Computed values

formula; space group; theory; shear modulus [GPa]; Young's modulus [GPa]
Ti8GeSi7; P-1; DFT-r2SCAN; 102; 250